We ran HSE06 on HfSnSi2CGe3 in Cm and found that its computed energy band gap is 0.00 eV.